First-principles data

At the rev-vdW-DF2 on r2SCAN+rVV10 geometries level, the reaction Si-CH3 + H2S → Si-SH + CH4 of one molecule with one Si-CH3 bond in porous organosilica glass (SiCOH) with Me/Si = 2/3 (simulation cell: Si$_{27}$C$_{18}$O$_{45}$H$_{54}$) (lowest-lying among such bonds considered) (remark: barely checked against measurements; the glass is a bond-switching model; probably about 0.2 eV too low, to judge by coupled cluster on molecules) shows an energy of the transition state with respect to the separated reactants (free molecule and glass) of 2.06 eV.
At the HSE06+D3(BJ) level, an S vacancy in the near-interface region of amorphous SiO$_{2}$ on a single MoS$_{2}$ layer (1.5 Å into monolayer MoS$_{2}$ from interface 2, site bonded to 3 Mo) (remark: one site in one model; one charge is only metastable; the defect moves or rebonds away from this site; includes a wider rearrangement of the stack; not converged with the cell's size; this method missed its lab check) shows a configuration-coordinate difference ΔQ between the +2 and +1 charge states of 7.5 amu^½ Å.
At the r2SCAN+rVV10 level, the etch step (*O)2(*S)SiF + HF(g) + NH3(g) → (*O)(*S)SiF2 + *OH + NH3(g) (HF breaking the Si-O back bond, with NH3 as the proton's relay; S in place of one of the site's O neighbours) on hydroxylated α-cristobalite SiO$_{2}$(101) with 4.9 single silanols per nm² (periodic surface cell, 1.63 nm² in area) (remark: not checked against measurements) shows a reaction energy from the separated reactants to the separated products of -0.01 eV and a ΔE$_{rxn}$ (separated reactants → separated products, most favourable site found) of -0.34 eV.
At the LC-ωPBE-D3(BJ)/SMD//B3LYP-D4 level, the aqueous oxidation of the Si-Si bond of SiH2(SiH3)-SiH3 (a cluster model of silicon) by H2O2 (1 further explicit water, etchant at 1 mol/L, an alternative to the lowest path found, one-step oxidation) (remark: this method missed its lab check) shows a largest free energy barrier at 25 °C measured from the reactants or any preceding minimum of 158.7 kJ/mol.
At the B3LYP-D4/C-PCM with no outer waters level, the [La(C$_{10}$H$_{12}$N$_{2}$O$_{8}$)(H$_{2}$O)$_{3}$]⁻ anion in water (roughly capped square antiprismatic, singlet, ligand bound by 2 amine N and 4 carboxyl O; ligand, in any protonation state: ethylenediaminetetraacetate) shows a shortest La–O(carboxyl) bond length of 2.476 Å, a longest La–O(carboxyl) bond length of 2.612 Å, a distance from the La center to the coordinated amine nitrogen of 2.840 Å, a shortest La–O(water) distance of 2.738 Å and a longest La–O(H2O) bond of 2.877 Å.
At the r2SCAN level, diffusion of the pair of substitutional Ge and a vacancy on Si sites along the Σ5 (001) twist grain boundary in diamond-cubic Si (with charge 0) (remark: not checked against measurements) shows a migration energy along [310] of 2.15 eV, an excess migration barrier over bulk for the easiest direction of 1.64 eV and a migration barrier in the easiest direction minus the bulk's, plus the segregation energy of -0.77 eV.
According to ωB97M-V/SMD//B3LYP-D4, the reaction of the silicon oxynitride model cluster Si(NH$_{2}$)(OH)$_{2}$-OSiH$_{3}$ with H$_{3}$PO$_{4}$ and H$_{3}$O⁺ in water to break the Si–O bond (associative route in 1 M pre-associated etchant with 3 extra explicit solvent waters) (remark: this method missed its lab check) has a product complex (PC) electronic energy relative to infinitely separated reactants of -74.6 kJ/mol.
According to HSE06, C on O's site next to S on O's site in β-Ga2O3 [C2/m] (charge +1, spin 1/2, on the O site with 3 Ga at a mean 1.91 Å and the O site with 3 Ga at a mean 1.91 Å, about C1 symmetry, nucleus: Ga with 3 O at 1.80 to 1.82 Å and 1 S at 2.23 Å, 3.14 Å from the atom with the most spin) (remark: this charge is never the stable one) has an e²qQ/h for ⁶⁹Ga of 29.7 MHz, a η$_{EFG}$ of 0.43, a N↑ − N↓ in the atom's Voronoi cell of 0.009 electrons, a s-orbital spin population in the atom's PAW sphere of 0.002 electrons, a local p-channel spin population (PAW-sphere projection) of 0.004 electrons and an atomic d spin population ρ$_{d}$ (PAW sphere) of 0.002 electrons.
At the DD-RSH-CAM level, La on Zr's site in ZrSiO4 [I41/amd] (remark: a lower state may be missing; a further charge may be stable; this method missed its lab check) shows a most positive thermodynamically stable charge state of 1 e and a minimum stable charge q$_{min}$ of -1 e.
At the r2SCAN+rVV10//rev-vdW-DF2 level, SiH$_{3}$CH$_{3}$ adsorbed on Si-terminated TaSi$_{2}$(10$\bar{1}$2) precovered with 15.7 F per nm² (slab area 1.53 × 10⁻¹⁴ cm² per cell) (remark: the same calculation in rev-vdW-DF2 missed its lab check on clean surfaces; the surface itself rearranges; the layer rearranges into a lower form than its reference; the layer has a lower arrangement that the search missed; the search may have missed a lower arrangement of the layer; may include a further rebuilding of the surface) shows an adsorption energy E$_{ads}$ (negative = bound) of -0.48 eV.
At the r2SCAN on r2SCAN+rVV10 geometries level, an F atom (in C4F5; bonded to C; F-C 1.36 Å) of reacted hexafluorobutadiene (split into C4F5 (on O) and F (on Hf)) on aminated monoclinic HfO$_{2}$(001) with 3.8 × 10¹⁴ cm⁻² bridging NH$_{2}$ and 3.8 × 10¹⁴ cm⁻² bridging OH (at a coverage of 0.95/nm²) (remark: the surface is metastable, as it has a lower form; other products may be lower; less sure, as electrons probably drifted into a level that the hole pulls down) shows a Bader charge on F in the core-hole state, including the charge of the hole of 0.06 e and a Bader electrons gained by the adsorbate upon core-hole creation (overestimates the charge transfer) of 0.11.
According to r2SCAN+rVV10, the β-Si$_{3}$N$_{4}$(0001) surface bearing 6.0 OH and 6.0 NH per nm², with 5.3 HCl per nm² adsorbed (periodic surface cell, 1.50 nm² in area) (remark: a rebuilt layer, which a real surface needn't reach; from a provisional projection; the starting surface has a lower form) has a pre-modification mean ICOHP of the back bonds to Si that survive, at surface N that becomes bonded to 1 added H of -8.28 eV and an avg. ICOHP (N–Si back bonds, intact), after modification, surface N bound to 1 added H of -7.06 eV.
At the r2SCAN with a full core hole level, an O atom (neighbours Zn at 2.03 Å (which has 5 O), In at 2.04 Å (4 O), In at 2.13 Å (5 O); 2.52 Å from the defect) at an O vacancy (charge +2; the missing O was bonded to 3 In; nearest metals In at 2.2 Å, In at 2.3 Å, In at 2.6 Å, Ga at 3.3 Å and Zn at 3.7 Å) in underdense amorphous InGaZnO$_{4}$ of density 4.75 g/cm³ (1 eV smearing, energy calibration from the experimental ZnO peak position) (remark: such values missed their lab check; a learned potential made the glass; includes a lasting rearrangement of the glass) shows an oxygen K-edge XAS onset (0.25 Mb cross-section threshold) of 530.12 eV, a centroid energy of the O K-edge absorption spectrum between 528 and 548 eV of 538.15 eV, an E$_{peak}$ (O K-edge XAS, peak 1 of 6) of 530.5 eV, an O K-edge photoabsorption peak location (no. 2 of 6) of 532.2 eV, an oxygen K-edge NEXAFS peak position (3rd peak out of 6) of 533.8 eV and a position of the 4th of 6 absorption peaks at the O K edge of 536.3 eV.
At the harmonic transition-state theory on RPBE//rev-vdW-DF2 level, the elementary step NbF$_{5}$(ads) + Si(ads) → NbF$_{4}$(ads) + SiF(ads) on Si-terminated NbSi$_{2}$(10$\bar{1}$2) at a precoverage of 13.7 Si nm⁻² (slab area 1.53 × 10⁻¹⁴ cm² per cell) (remark: a ligand has nearly left the adsorbed molecule; the surface itself rearranges; the layer has a lower arrangement that the search missed; may be too fast, as any rise to the separated fragments isn't counted) shows a base-10 logarithm of the per-site forward rate constant in s⁻¹ at 200 °C and unit coverages of 6.5, a base-10 logarithm of the per-site forward rate constant in s⁻¹ at 300 °C and unit coverages of 7.7 and a base-10 logarithm of the per-site forward rate constant in s⁻¹ at 400 °C and unit coverages of 8.5.
According to harmonic transition-state theory on rev-vdW-DF2, the reaction AlH2(dmap)* → AlH2* + dmap* on Al/Cu-terminated θ-CuAl2(101) (dmap: 1-dimethylamino-2-propoxide) (remark: this method missed its lab check on barriers; a bond is so stretched that an adsorbate may be little more than its pieces; the barrier may be far too high, as the path may not begin at the reactant's lowest pose; DFT didn't follow the whole path) has a log10(k$_{f}$/s⁻¹) at 200 °C of 2.6, a log10(k$_{f}$/s⁻¹) at 300 °C of 4.5 and a log10(k$_{f}$/s⁻¹) at 400 °C of 5.7.
According to LAK on r2SCAN geometries, a Ga atom (bonded to 6 O; to 5 O without the defect; 3.96 Å from the defect) at interstitial H (charge -1; as H on metal; nearest metals Ga at 1.6 Å, Ga at 2.3 Å, Ga at 2.6 Å, Ga at 3.0 Å and Ga at 3.2 Å) in a-GaZnO (Ga:Zn = 5:1) (remark: such values missed their lab check; a learned potential made the glass; usually not the lowest form at this charge) has a quadrupole interaction constant C_Q of the ⁷¹Ga nucleus of -18.4 MHz.
At the LC-ωPBE-D3(BJ)/SMD//B3LYP-D4 level, the aqueous cleavage of the Si-Si bond of SiH(OSiH3)(SiH3)-SiH3 (a cluster model of silicon's native oxide) by HF with H3O⁺ (direct mechanism with no adduct intermediate, 3 additional explicit waters, preformed etchant complex at 1 mol/L) (remark: this method missed its lab check) shows a Gibbs free energy of association of the separated reactants into the reactant complex at 25 °C of 31.6 kJ/mol, a Gibbs energy at 25 °C of the activated complex (forming Si···F, breaking Si···Si, transfer of 4 H) minus that of the isolated reactants of 140.7 kJ/mol and a free energy of the product complex with respect to the isolated reactants at 25 °C of -69.9 kJ/mol.
At the optB88-vdW//rev-vdW-DF2 level, Co(Me-amd)2 adsorbed on Si-terminated CoSi2(111) precovered with 8.1 Cl per nm² (1.49 nm² cell, Me-amd: N,N'-dimethylacetamidinate) (remark: the same calculation in rev-vdW-DF2 missed its lab check on clean surfaces; the surface itself rearranges; includes a transfer of charge that depends on the cell, and is probably overstated; it binds differently on the clean surface) shows an E$_{ads}$ − E$_{ads}$(clean surface), positive if weaker of 2.04 eV.
At the LAK on r2SCAN geometries level, an O atom (bonded to 4 In; to 3 In without the defect; 2.30 Å from the defect) at an O vacancy (charge +2; the missing O was bonded to 3 In and 1 Zn; nearest metals In at 2.3 Å, In at 2.3 Å, In at 2.6 Å, Zn at 2.7 Å and In at 3.3 Å) in amorphous In-Zn oxide (In:Zn = 2:1) (remark: such values missed their lab check; a learned potential made the glass; includes a lasting rearrangement of the glass) shows a C_Q(¹⁷O) of 3.68 MHz.
At the harmonic transition-state theory on optB88-vdW//rev-vdW-DF2 level, the reaction Ru(cyclo[C(CHCH3)CHCHCHCHCH])(chd)* → Ru(chd)* + cyclo[C(CHCH3)CHCHCHCHCH]* on Ru(0001) (chd: 1,3-cyclohexadiene) (remark: the same calculation in rev-vdW-DF2 missed its lab check on barriers; an adsorbate's ring lies on the surface, and has nearly left its metal; the barrier may be too low, as DFT didn't follow the whole path) shows a log10(k$_{f}$/s⁻¹) at 200 °C of 8.8, a log10(k$_{f}$/s⁻¹) at 300 °C of 9.5 and a log10(k$_{f}$/s⁻¹) at 400 °C of 9.9.
At the HSE06 on r2SCAN geometries level, an O atom (neighbours Ga at 2.00 Å (which has 4 O), Ga at 2.01 Å (6 O), In at 2.18 Å (5 O), In at 2.22 Å (5 O); 2.34 Å from the defect) at interstitial H (charge -1; as H on metal; nearest metals Ga at 1.8 Å, In at 1.9 Å, Ga at 2.5 Å, Ga at 2.9 Å and Ga at 3.1 Å) in amorphous In-Ga oxide (In:Ga = 2:1) (remark: such values missed their lab check; a learned potential made the glass; usually not the lowest form at this charge) shows a C_Q(¹⁷O) of 1.96 MHz and a quadrupolar asymmetry of 0.58.
According to r2SCAN+rVV10, a surface O atom (bonded to 2 Zr, and to Ge of the adsorbate; 0.1 Å above the adsorbate-free surface's top heavy atom) beside reacted GeCl4 (split into Cl3Ge (on O and Zr) and Cl (on Zr)) on clean ($\bar{1}$11)-oriented monoclinic ZrO$_{2}$ surface (at a coverage of 0.75/nm²) (remark: other products may be lower) has a shortest O-Zr bond distance of 2.20 Å, a longest O–Zr bond length of 2.28 Å and a d(O–Ge_ads) of 1.72 Å.
According to HSE06 on r2SCAN geometries, an O atom (bonded to 1 In and 3 Zn at 1.93 to 2.46 Å) in amorphous indium gallium zinc oxide with an atomic ratio of In:Ga:Zn = 1:1:4 (pristine structure from quench run 5) (remark: such values missed their lab check; a learned potential made the glass) has a C_Q(¹⁷O) of -1.42 MHz.
At the r2SCAN+rVV10//rev-vdW-DF2 level, the reaction Ir(CH2CHCHCH2)(Cp)* + O* → Ir(CH2CHCHCH)(Cp)* + OH* on Ir(100) (remark: the same calculation in rev-vdW-DF2 missed its lab check; the path may rise further; a lower path, on which other bonds change too, may exist; only an estimate, as no saddle converged) shows an E$_{a}$ relative to separately adsorbed reactants of 0.67 eV.
According to LAK on r2SCAN geometries, an O atom (bonded to 2 In and 1 Ga; 3.47 Å from the defect) at an O vacancy holding one H (charge -1; as H on metal; the missing O was bonded to 1 In and 2 Ga; nearest metals Ga at 1.7 Å, In at 2.0 Å, Ga at 3.0 Å, Ga at 3.5 Å and Ga at 3.5 Å) in a-InGaO (In:Ga = 1:1) (remark: such values missed their lab check; a learned potential made the glass; it may ionize in a larger cell; metals trap two of the electrons, and in HSE06 such forms are almost never as stable as charge +1; includes a lasting rearrangement of the glass) has a C_Q(¹⁷O) of 5.94 MHz.
According to rev-vdW-DF2//r2SCAN+rVV10, the etch reaction AgCl(s) + pyridine(g) → AgCl(py)(g) (py = pyridine) of AgCl (bulk) [Fm-3m] (remark: only r2SCAN+rVV10 has a lab check's verdict) has an overall reaction energy per removed atom of 0.58 eV.
At the LAK on r2SCAN geometries level, an O atom (bonded to 2 In and 2 Zn; 3.24 Å from the defect) at an O vacancy (charge +2; the missing O was bonded to 1 In and 3 Zn; nearest metals Zn at 2.4 Å, Zn at 2.5 Å, Zn at 2.7 Å, Zn at 3.1 Å and In at 3.1 Å) in amorphous In-Zn oxide (In:Zn = 1:5) (remark: such values missed their lab check; a learned potential made the glass; includes a lasting rearrangement of the glass) shows a C_Q(¹⁷O) of 3.61 MHz.
According to r2SCAN on HSE06 geometries, Mn on Ga's site next to a vacancy of N in wurtzite GaN [P63mc] (charge 0, spin 5/2, about Cs symmetry, nucleus: N with 4 Ga at 1.94 to 1.97 Å, 3.16 Å from the atom with the most spin) (remark: in a test radical the isotropic part was over 25% off the all-electron value) has a ¹⁴N isotropic hyperfine coupling constant of 2.16 MHz and a ¹⁴N dipolar HFCC A$_{dip}$ (A∥ = A$_{iso}$ + 2A_dip) of 0.39 MHz.
At the r2SCAN on HSE06 geometries level, an Au interstitial (Au$_{\mathrm{i}}$) in 4H-silicon carbide (4H polytype, charge +2, spin 1/2, about Cs symmetry, nucleus: Au with 4 C at 2.04 to 2.38 Å and 1 Si at 2.31 Å, part of the defect, 2.1 Å from the atom with the most spin) shows a N↑ − N↓ in the atom's Voronoi cell of 0.157 electrons.
At the r2SCAN level, the F-decorated V_O near the interface between SiO$_{2}$ and GaN(1$\bar{1}$00) (a-SiO$_{2}$ side of interface 1, d = 0.7 Å) (remark: one site in one model; one charge is only metastable; the same calculation in HSE06 missed its lab check) shows an E(+1/0) − E$_{V}$, with E$_{V}$ of GaN of 2.91 eV, an E(+1/-1) − E$_{V}$, with E$_{V}$ of GaN of 2.82 eV and an E(0/-1) − E$_{V}$, with E$_{V}$ of GaN of 2.73 eV.
According to CCSD(T)//ωB97X-D3(BJ), the gas-phase ion-pair formation e⁻ + SiCpF3 → SiCpF2⁺ (rearranged) + F⁻ + e⁻ (remark: not checked against measurements) has a minimum energy thermochemically required for the reaction at 0 K of 10.39 eV.
At the r2SCAN level, an O atom (neighbours Zn at 1.94 Å (which has 3 O), Zn at 1.98 Å (4 O), Zn at 1.98 Å (4 O), In at 2.16 Å (5 O); 3.17 Å from the defect) at an O vacancy (charge +2; the missing O was bonded to 1 In and 2 Zn; nearest metals In at 2.2 Å, Zn at 2.7 Å, Zn at 2.8 Å, Zn at 2.8 Å and Zn at 3.0 Å) in amorphous indium gallium zinc oxide with an atomic ratio of In:Ga:Zn = 5:1:6 (remark: not checked against measurements; a learned potential made the glass; includes a lasting rearrangement of the glass; without the cell's charged background, about 0.2 eV higher per unit of positive charge; with the core hole its sign may differ) shows an initial-state O 1s core-level shift (CLS) from the mean O binding energy in the defect-free film of 0.51 eV and an initial-state ΔBE(O 1s) vs. the same atom without the defect of 0.39 eV.